Computed values

r2SCAN+U predicts that A-site-ordered perovskite Ru₄Cu₃NaO₁₂ has a reflectance (450 nm) of 34 %, a reflectance (550 nm) of 26 %, a reflectance (633 nm) of 30 % and a reflectance (650 nm) of 29 %.
r2SCAN predicts that Sn₃Ga₂Sr₂ (C2/m, #12) has a reflectance (450 nm) of 61 %, a reflectance (550 nm) of 57 %, a reflectance (633 nm) of 58 % and a reflectance (650 nm) of 58 %.
r2SCAN predicts that In₄Pt₂YCa (Amm2, #38) has a reflectance (450 nm) of 55 %, a reflectance (550 nm) of 53 %, a reflectance (633 nm) of 56 % and a reflectance (650 nm) of 55 %.
r2SCAN gives BiPt₄Pd₂ (C2/m, #12) a reflectance (450 nm) of 61 %, a reflectance (550 nm) of 65 %, a reflectance (633 nm) of 66 % and a reflectance (650 nm) of 67 %.